Computed values

Q: What does hybrid DFT (HSE06) give for an Os(Ti) center in tetragonal strontium titanium oxide (space group I4/mcm) (charge -1, spin 1/2, about C4h symmetry, nucleus: O with 2 Ti at 1.92 to 1.99 Å and 2 Sr at 2.66 to 2.71 Å, 4.4 Å from the atom with the most spin, mean of 8 alike) (remark: some of the distortion may be the host's own)?
A: The isotropic ¹⁷O hyperfine coupling a is -0.30 MHz, the axial ¹⁷O hyperfine coupling b (A∥ = a + 2b) is -0.19 MHz, the quadrupole coupling eQVzz/h of ¹⁷O is -1.14 MHz, the field-gradient asymmetry η is 0.11, the net spin on the atom (in its Voronoi cell) is 0.000 electrons and the net p spin on the atom (in its PAW sphere) is 0.001 electrons.

Task: estimate the rev-vdW-DF2 result for the reaction Cu(hfac)(cod)* → Cu(hfac)* + cod* on Al/Cu-terminated θ-CuAl2(101) (cod: 1,5-cyclooctadiene, hfac: hexafluoroacetylacetonate) (remark: this method puts whole depositions too far uphill).
Answer: reaction energy (each species adsorbed separately) -0.37 eV

Q: What does DFT-PBEsol give for sphalerite-structure AlN:(Be,Ge) with 12.5 at.% Be and 12.5 at.% Ge relative to all cations (unstressed, disorder represented by a single Al36Be6Ge6N48 quasirandom cell) (remark: the same calculation in HSE06 missed its lab check)?
A: The theoretical band gap (counting any defect levels) is 2.6 eV.

Task: estimate the RPBE on rescaled rev-vdW-DF2 geometries result for W in place of one Ta atom 0.6 Å below the N-terminated ε-TaN(10-11) surface (remark: the same calculation in rev-vdW-DF2 missed its lab check on pure metals).
Answer: substitution energy (W taken from solid W, Ta returned to solid Ta) 1.52 eV and segregation energy (from the like site 3.7 Å deep, negative if this site is favored) -0.67 eV

Task: estimate the PBEsol ΔSCF on r2SCAN+rVV10 geometries result for a surface O atom (bonded to 2 Hf, and to Hf of the adsorbate; 0.5 Å below the adsorbate-free surface's top heavy atom; one of 2 alike) beside the adsorbed product of the step O-H* + (O)2HfCl2* → (O)3HfCl* + HCl (earlier: HfCl4 binds at O-H and loses Cl as HCl, then the grafted group loses Cl as HCl to another O-H) on hydroxylated m-HfO2(001) slab with 7.6 bridge-bonded OH per nm² of surface (coverage = 0.95/nm2) (remark: its lab check passed, but had no case like this; the product may have lower forms).
Answer: core-level O 1s binding energy (from the vacuum level of the adsorbate-free surface, calibrated to one measured line) 535.40 eV and core-level O 1s binding-energy shift (relative to the substrate's own line) 0.00 eV

Task: estimate the HSE06 on r2SCAN geometries result for an O atom (bonded to 4 In at 2.12 to 2.42 Å) in amorphous In2O3 (a-In2O3) (non-defective cell, melt-quench realization 6) (remark: such values missed their lab check; a learned potential made the glass).
Answer: quadrupole coupling C_Q of ¹⁷O 1.74 MHz

Q: What does hybrid DFT (HSE06) give for an Os(Al) center in 2H-aluminium nitride (charge 0, spin 1/2, about Cs symmetry, nucleus: N with 3 Al at 1.86 to 1.88 Å and 1 Os at 2.00 Å, 2.0 Å from the atom with the most spin)?
A: The isotropic ¹⁴N hyperfine coupling a is 2.96 MHz, the axial ¹⁴N hyperfine coupling b (A∥ = a + 2b) is 3.07 MHz, the quadrupole coupling eQVzz/h of ¹⁴N is -1.21 MHz, the field-gradient asymmetry η is 0.11, the net spin on the atom (in its Voronoi cell) is 0.048 electrons and the net s spin on the atom (in its PAW sphere) is 0.001 electrons.

Task: estimate the detailed balance with unit sticking on r2SCAN+rVV10//rev-vdW-DF2 result for cyclo[CH2CH2CH2CHCH] adsorbed on Al/Cu-terminated η2-CuAl(001) (axes b < c < a) (remark: the same calculation in rev-vdW-DF2 missed its lab check on binding energies).
Answer: log10 of the desorption rate constant in s⁻¹ (200 °C) 4.5, log10 of the desorption rate constant in s⁻¹ (300 °C) 6.8 and log10 of the desorption rate constant in s⁻¹ (400 °C) 8.4

Task: estimate the transition-state theory on ωB97M(2)//PBE0-D3(BJ) result for the gas-phase reaction TaMe5 + H2S → TaMe4(SH) + CH4 (remark: not checked against measurements; the barrier from the reactants' complex may be much higher).
Answer: log10 of the rate per molecule in s⁻¹ under 100 Pa of the co-reactant (200 °C) -1.5, log10 of the rate per molecule in s⁻¹ under 100 Pa of the co-reactant (300 °C) -1.0 and log10 of the rate per molecule in s⁻¹ under 100 Pa of the co-reactant (400 °C) -0.6

Task: estimate the PBEsol on r2SCAN geometries result for one impact of a neutral 15 eV Ar atom on Si0.5Ge0.5(100)-(2×1):Cl surface with one Cl bonded to each dimer atom (normal incidence, impact parameter 0.53 Å to Cl (2.0 Å above the top) and 1.22 Å to Ge (at the top), slab at 0 K, at the instant of peak force on the projectile) (remark: not checked against measurements; one trajectory, not a mean).
Answer: potential energy (relative to the slab at rest and the projectile far away) 7.05 eV

Task: estimate the r2SCAN on HSE06 geometries result for the (Ca(Ga) + H(i)) complex in β-gallia (space group C2/m) (charge +1, spin 1/2, on the Ga site with 6 O at a mean 2.00 Å, about C1 symmetry, nucleus: O with 3 Ga at 1.84 to 1.98 Å, 2.78 Å from the atom with the most spin) (remark: in a test radical the isotropic part was over 25% off the all-electron value).
Answer: isotropic ¹⁷O hyperfine coupling a -20.6 MHz and axial ¹⁷O hyperfine coupling b (A∥ = a + 2b) -18.1 MHz

Q: What does r2SCAN+rVV10 give for a rearranged form of bare monoclinic ZrO2(001), after replacing 5.6 O per nm² by S (surface unit cell of 1.07 nm²) (remark: a rebuilt layer, which a real surface needn't reach; from a provisional projection)?
A: The mean S-Zr ICOHP (added S bonded to 2 Zr) is -4.67 eV and the mean S-Zr bond order ICOBI (added S bonded to 2 Zr) is 0.94.

Task: estimate the r2SCAN on r2SCAN+rVV10 geometries result for a surface P atom (bonded to 3 In, and to O of the adsorbate; 0.2 Å below the adsorbate-free surface's top heavy atom) beside reacted H2O2 (split into O (on P) and H2O (on In)) on bare InP (110) substrate (coverage = 0.68/nm2) (remark: other products may be lower).
Answer: Bader charge of P (ground state) 0.49 e and Bader charge of P (with the core hole, counting its charge) 0.29 e

Task: estimate the HSE06 on r2SCAN geometries result for an O atom (bonded to 2 In and 1 Ga; 3.61 Å from the defect) at interstitial H (charge -1; as H on metal; nearest metals Ga at 1.6 Å, Ga at 1.8 Å, Ga at 2.9 Å, Ga at 3.1 Å and In at 3.2 Å) in amorphous In-Ga oxide (In:Ga = 1:2) (remark: such values missed their lab check; a learned potential made the glass; usually not the lowest form at this charge; includes a lasting rearrangement of the glass).
Answer: quadrupole coupling C_Q of ¹⁷O 5.52 MHz

Q: What does ωB97X-D3(BJ) give for gaseous VCl3(NiPr2) (name: trichloro(diisopropylamido)vanadium)?
A: The zero-point energy is 5.479 eV.

Q: What does r2SCAN+rVV10 give for the ligand transfer F* + SiHCl(CH3)2 → H* + SiFCl(CH3)2, which hands H to a top Zr atom (originally bonded to 6 F) on (100)-oriented β-ZrF4 surface (surface unit cell of 1.54 nm²)?
A: The zero-point correction to the activation barrier (from the adsorbed state) is 0.01 eV, the zero-point correction to the transition-state energy (relative to the separated reactants) is 0.05 eV, the zero-point correction to the adsorption energy before reaction is 0.04 eV and the zero-point correction to the reaction energy (from the separated reactants to the separated products) is -0.03 eV.

Q: What does LAK on r2SCAN geometries give for an O atom (bonded to 4 In; 3.07 Å from the defect) at interstitial H (charge -1; as H on metal; nearest metals In at 1.9 Å, In at 1.9 Å, In at 3.1 Å, In at 3.3 Å and Zn at 3.4 Å) in amorphous indium zinc oxide with an atomic In:Zn ratio of 5:1 (remark: such values missed their lab check; a learned potential made the glass; usually not the lowest form at this charge)?
A: The quadrupole coupling C_Q of ¹⁷O is 1.85 MHz.

Task: estimate the hybrid DFT (HSE06) result for the (Fe(Ga) + N(i)) complex in wurtzite gallium mononitride (space group P63mc) (charge-state-specific ground-state geometry) (remark: not checked against measurements).
Answer: change in formation energy at a hydrostatic volume change of -1.5% (charge -1, Fermi level at the valence band top) 194 meV, change in formation energy at a hydrostatic volume change of +1.5% (charge -1, Fermi level at the valence band top) -191 meV, change in formation energy at -2% biaxial strain in the (001) plane (charge -1, Fermi level at the valence band top) 390 meV, change in formation energy at +2% biaxial strain in the (001) plane (charge -1, Fermi level at the valence band top) -523 meV, change in formation energy at -1% strain under uniaxial stress along [100] in the most favourable orientation (charge -1, Fermi level at the valence band top) 11 meV and change in formation energy at +1% strain under uniaxial stress along [100] in the most favourable orientation (charge -1, Fermi level at the valence band top) -137 meV

Task: estimate the HISS result for Sn on Si's site near the interface of SiO2 on the polar faces of 4H-SiC (1.2 Å into the amorphous SiO2 from interface 2, the C face, (000-1), of 4H-SiC against SiO2, at a site bonded to 1 C + 3 O, Fermi level at the VBM of 4H-SiC, against grey Sn and Si) (remark: one site in one model; includes a wider rearrangement of the stack; its depth differs with its charge; a hybrid's energy for a metal is a doubtful reference; not checked against measurements).
Answer: formation energy (charge -1) 8.42 eV and formation energy (charge -2) 11.70 eV

Task: estimate the rev-vdW-DF2 result for the band of the symmetric C-H stretch of CH3 bonded to N (one mode per cell) at the reacting site after the step SiMe3(NMe2) → SiMe3* + NMe2* on p(2×2) buckled-dimer reconstruction of clean Ge(100) (1.3 nm² supercell) (remark: the product may have lower forms).
Answer: harmonic wavenumber 2832 cm-1

Q: What does hybrid DFT (HSE06) give for the (C(O) + P(Si)) complex in quartz (silicon(IV) oxide) (space group P3221) (charge-state-specific ground-state geometry) (remark: not checked against measurements)?
A: The relaxation volume (charge 0) is -0.4 Å³.

Task: estimate the DFT (r2SCAN) result for a Ga dangling bond back-bonded to three N atoms near the interface of SiO2 on the polar faces of GaN (0.7 Å into the GaN from interface 1, the Ga face, (0001), of GaN against SiO2, total charge 0, reaction: among the atoms of Ga-H + H2O, a step that breaks Ga-H and O-H and forms Ga-O, Ga-H and H-H) (remark: one path at one site in one model; not checked against measurements).
Answer: energy of the initial state relative to the neutral passivated site alone and H2O in the gas -1.48 eV and energy of the final state relative to the neutral passivated site alone and H2O in the gas -0.56 eV

Q: What does r2SCAN+rVV10//rev-vdW-DF2 give for the surface reaction of acac ligands with adsorbed CH3OH to adsorbed Hacac and CH3O on Ir(100) (Hacac: acetylacetone (enol), acac: acetylacetonate) (remark: the same calculation in rev-vdW-DF2 missed its lab check; close to its periodic image, so may depend on the cell's size)?
A: The activation barrier from the separately adsorbed reactants is 0.54 eV.

Q: What does DFT (r2SCAN) give for an O atom (bonded to 1 In and 2 Ga; 3.86 Å from the defect) at interstitial H (charge +1; as a hydroxyl; nearest metals Ga at 2.4 Å, Ga at 2.4 Å, Ga at 2.7 Å, In at 3.1 Å and Ga at 3.1 Å) in amorphous 1:4:1 indium-gallium-zinc oxide (remark: such values missed their lab check; a learned potential made the glass)?
A: The quadrupole coupling C_Q of ¹⁷O is 4.94 MHz and the field-gradient asymmetry η is 0.48.

Q: What does r2SCAN + transition-state theory with a kT/h prefactor give for an intact Si–O bond near the interface between Al2O3 and 4H-SiC(0001) (0.0 Å into the amorphous Al2O3 from interface 1, the Si face, (0001), of 4H-SiC against Al2O3, total charge 0, reaction: Si-O + H2 → Si-H + H-O) (remark: one path at one site in one model; not checked against measurements)?
A: The log10 of the zero-point-corrected forward rate per second (at 125 °C) is -17.8, the log10 of the zero-point-corrected forward rate per second (at 400 °C) is -5.0, the log10 of the zero-point-corrected reverse rate per second (at 125 °C) is -0.6 and the log10 of the zero-point-corrected reverse rate per second (at 400 °C) is 5.1.

Q: What does PBEsol on r2SCAN geometries give for a Fe(i) center in hexagonal niobium disilicide (space group P6222)?
A: The magnetic moment of Fe is 0 μB.

Q: What does DFT-PBEsol give for the band of the Ga-O stretch of OH bonded to Ga (one mode per cell) at the reacting site after the step O-AlCl2* + H2O → O-AlCl(OH)* + HCl (earlier: AlCl3 monomer binds at O-H and loses Cl as HCl) on amorphous InGaZnO4 with 6.9 OH/nm² (1.2 nm² supercell) (remark: not checked against measurements; one small patch, and a learned potential made the glass; the product may have lower forms; rough, from few k-points)?
A: The infrared intensity (per cell, summed over both in-plane directions) is 180 km/mol.

Q: What does RPBE give for a single Cu adatom on Fe(100)?
A: The energy change on exchange with a surface atom is 0.176 eV.

Task: estimate the HSE06 on r2SCAN geometries result for an O atom (bonded to 2 In and 1 Ga; 3.81 Å from the defect) at interstitial H (charge -1; as a hydroxyl; nearest metals Zn at 2.6 Å, Zn at 2.7 Å, In at 2.7 Å, Ga at 3.0 Å and Zn at 3.2 Å) in amorphous 2:1:2 indium-gallium-zinc oxide (remark: such values missed their lab check; a learned potential made the glass; it may ionize in a larger cell; metals trap two of the electrons, and in HSE06 such forms are almost never as stable as charge +1; includes a lasting rearrangement of the glass).
Answer: quadrupole coupling C_Q of ¹⁷O 4.65 MHz

Task: estimate the hybrid DFT (HSE06) result for interstitial O near the interface of Si2N2O on Si(001) (8.2 Å into the Si from interface 1, bonded to 2 Si at charge 0) (remark: one site in one model; shallow levels aren't counted).
Answer: stable charge across the gap of Si 0.00 e

Q: What does HSE06 on r2SCAN+rVV10 geometries give for Zn0.67Mg0.33O:Ce with compensating cation vacancies, layered hexagonal with the layers fixed flat, cation-site fractions 4.17% Ce and 4.17% vacant (unstressed, disorder represented by a single Zn28Mg16Ce2O48 quasirandom cell) (remark: not checked against measurements)?
A: The highest filled level relative to the wurtzite phase's (aligned at the anions) is 0.20 eV and the lowest empty level relative to the wurtzite phase's (aligned at the anions) is 0.08 eV.

Q: What does r2SCAN with HSE06 band edges give for an Au(Al) center in YAG (yttrium aluminium garnet) (24d site, 4-fold O coordination, mean distance 1.77 Å) (remark: spin-orbit coupling matters here, and is left out; less sure for a partly filled d or f shell; the carriers may be the host's own; a charge may not be stable; the host's gap may be too narrow)?
A: The transition level above valence band (+2/+1) is 0.68 eV and the transition level below conduction band (+2/+1) is 5.57 eV.